{"formula": "beta-plumbous oxide", "case": "(100) biaxial strain, ε∥ = +3.6%, ε⊥ = 0", "xc": "DFT-HSE06", "calculated energy gap [eV]": 3.00, "observed": "unstrained PbO (orthorhombic, Pbcm): band gap = 2.7 eV (indirect)"}
{"formula": "triclinic C36H32O4", "sg": "P-1", "case": "under 2 GPa pressure", "xc": "PBEsol0", "calculated energy gap [eV]": 4.85}
{"formula": "CsCN", "sg": "Pmmn", "xc": "DD-r²SCANH", "calculated energy gap [eV]": 9.18}
{"formula": "MoSSe", "case": "sheet", "xc": "HSE06@PBE", "calculated energy gap [eV]": 2.03}